Simulation summary

crystal	symmetry	case	functional	remark	result
indium gallium oxide (amorphous, 1 In per 2 Ga)	-	O atom (bonded to 1 In and 2 Ga; 3.45 Å from the defect) at interstitial H (charge -1; as H on metal; nearest metals Ga at 1.7 Å, In at 1.9 Å, Ga at 3.0 Å, Ga at 3.3 Å and In at 3.3 Å)	DFT (r2SCAN)	not checked against measurements; a learned potential made the glass; usually not the lowest form at this charge; without the cell's charged background, about 0.2 eV higher per unit of positive charge; with the core hole its sign may differ	initial-state O 1s binding-energy shift (relative to its element's mean in the defect-free film) -0.60 eV; initial-state O 1s binding-energy shift (relative to the same atom without the defect) -0.48 eV
4H-SiC	P63mc	F on C's site next to Ga on Si's site, 4H polytype, charge +1, spin 1/2, on the hexagonal site of Si and the quasi-cubic site of C, about C1 symmetry, nucleus: C with 4 Si at 1.85 to 1.89 Å, 1.85 Å from the atom with the most spin	hybrid DFT (HSE06)	this charge is never the stable one	principal ¹³C hyperfine value (smallest in size) 1.26 MHz; principal ¹³C hyperfine value (middle in size) 1.42 MHz; principal ¹³C hyperfine value (largest in size) 12.0 MHz; core-polarization part of the isotropic ¹³C hyperfine coupling -2.47 MHz
wurtzite Al0.75Sc0.25N with Zr on 6.25% of the cation sites and compensating vacancies on 2.08% of the cation sites	-	(0001) film at -3% biaxial strain, one quasi-random Al32Sc12Zr3N48 cell, uniform polarization reversal through the layered hexagonal structure	HSE06 on r²SCAN+rVV10 geometries	-	calculated band gap (at the transition state) 2.9 eV
adsorbed SiCl₃N(CH₃)₂ on Ni–Si-terminated NiSi(010) (lattice constants ordered b < a < c)	-	-	detailed balance with unit sticking on r²SCAN+rVV10//rev-vdW-DF2	the same calculation in rev-vdW-DF2 missed its lab check on binding energies	log10 of the desorption rate constant in s⁻¹ (200 °C) 9.8; log10 of the desorption rate constant in s⁻¹ (300 °C) 11.1; log10 of the desorption rate constant in s⁻¹ (400 °C) 11.9
the gas-phase ligand exchange Ga(CH3)3 + SiF4 → Ga(CH3)2F + SiF3CH3	-	-	ωB97X-D3(BJ)	-	Ga-F distance (new bond in the first product) 1.78 Å; Ga-F Mayer bond order (new bond in the first product) 0.93; Hirshfeld charge on the Ga in the first product 0.59 e; Si-C distance (new bond in the second product) 1.83 Å; Si-C Mayer bond order (new bond in the second product) 1.18; Hirshfeld charge on the Si in the second product 0.59 e
α-calcium difluoride	-	Pt in an interstitial position	r²SCAN with HSE06 band edges	a lower state may be missing; the guest may have taken a host atom's site; spin-orbit coupling matters here, and is left out; less sure for a partly filled d or f shell; an unsure finite-size correction; the carriers may be the host's own; a charge may not be stable; the host's gap may be too narrow	transition level above valence band (+4/+3) 1.81 eV; transition level below conduction band (+4/+3) 7.63 eV
amorphous Sc2O3	-	one Ne atom, at one cell's bottleneck, in a ring of 4 Sc and 4 O atoms, centred 1.54 Å from the nearest atom of the undisturbed glass, closest contact Ne to Sc 2.23 Å	r²SCAN+rVV10	a learned potential made the glass; bonds of the glass change	length of the hop over the barrier 3.7 Å; largest net move of an atom of the glass in the hop over the barrier 1.1 Å; barrier of that single hop from its shallower side (at coarser settings) 1.07 eV; barrier of that single hop from its deeper side (at coarser settings) 2.09 eV
an O vacancy near the interface of SiO2 on the polar faces of 4H-SiC	-	3.5 Å into the amorphous SiO2 from interface 1, the Si face, (0001), of 4H-SiC against SiO2, total charge 0, reaction: Si-Si + HF → Si-F + H-Si	r²SCAN+rVV10	one path at one site in one model; only one step of a longer route, starting from an intermediate; not checked against measurements	energy of the initial state relative to the neutral site alone and HF in the gas -0.04 eV; energy of the transition state relative to the neutral site alone and HF in the gas 0.67 eV; energy of the final state relative to the neutral site alone and HF in the gas -2.56 eV
one Cr atom on free-standing monolayer 1H-MoS2 with one S vacancy in the upper face, at 4% biaxial tension	-	where it lands from below	r²SCAN+rVV10	this method missed its lab check	height above the sheet's mid-plane -2.82 Å
amorphous Ta₂O₅ with a surface OH density of 4.7 nm⁻²	-	C atom (in C4H10AlO; bonded to H, O and 2 C) of the adsorbed product of the step O-H* + AlMe2(OiPr) → O-AlMe(OiPr)* + CH4, coverage 0.79 per nm²	r²SCAN ΔSCF on r²SCAN+rVV10 geometries	not checked against measurements; one small patch, and a learned potential made the glass; the surface is metastable, as it has a lower form; the product may have lower forms	core-level C 1s binding-energy shift (relative to C bonded to H, O and 2 C in gaseous AlMe2(OiPr)) -1.09 eV; initial-state part of the C 1s shift (relative to C bonded to H, O and 2 C in gaseous AlMe2(OiPr)) -0.23 eV; final-state (screening) part of the C 1s shift (relative to C bonded to H, O and 2 C in gaseous AlMe2(OiPr)) -0.86 eV
ordered inverse spinel dizinc stannate	P4₁22	Mo substituting for Zn, on the 4a site with 6 O neighbours at a mean 2.13 Å	DFT (r2SCAN)	-	distance from the Mo atom to its nearest neighbour, O (charge +4) 1.81 Å; displacement of the Mo atom from the lattice site (charge +4) 0.12 Å; distance from the Mo atom to its nearest neighbour, O (charge +3) 1.93 Å; displacement of the Mo atom from the lattice site (charge +3) 0.02 Å; distance from the Mo atom to its nearest neighbour, O (charge +2) 2.01 Å; displacement of the Mo atom from the lattice site (charge +2) 0.04 Å
the gas-phase ligand exchange WCl6 + AlH(CH3)2 → WHCl5 + Al(CH3)2Cl	-	-	transition-state theory with Eckart tunneling on PW6B95-D3(BJ)//ωB97X-D3(BJ)	not checked against measurements	log10 of the rate constant in cm³ molecule⁻¹ s⁻¹ (400 °C, high-pressure limit) -15.1